IrLaKO4 (I4mm, No. 107), +0.75% (110) biaxial strain | DFT-PBEsol | D(E) averaged from about 0.2 eV below to about 0.2 eV above EF: 0.526 states/eV per atom | energy relative to the unstrained structure: 1.075 meV atom⁻¹ | average in-plane stress (σxx + σyy)/2 (tensile > 0): 1.796 GPa
Ag2YP2 (I4/mmm, No. 139) | DFT-PBE | D(E) averaged from about 0.2 eV below to about 0.2 eV above EF: 0.378 states/eV per atom
TiScC2 (R-3m, No. 166), +1% uniaxial deformation along [0001] | DFT-PBEsol | D(E) averaged from about 0.2 eV below to about 0.2 eV above EF: 0.428 states/eV per atom | average Fermi velocity: 5.616 10⁵ m/s | energy relative to the unstrained structure: 0.769 meV atom⁻¹ | tension-positive uniaxial stress: 2.668 GPa
Sn2S2SeTe (P3m1, No. 156), +2% (0001) biaxial strain | RPBE+D3 | D(E) averaged from about 0.2 eV below to about 0.2 eV above EF: 0.236 states/eV per atom